First-principles data

Calculations on Al2B2GaP5 in Cm, No. 8 with DFT-r2SCAN yield a hole effective mass (harmonic mean over directions) of 0.324 m0, a largest normal-mode wavenumber at the simulation cell's Brillouin-zone center of 686.6 cm-1 and an energy relative to the composition-weighted average of Al3B2P5 and Ga3B2P5 in their Imm2 forms of -1.327 meV/atom.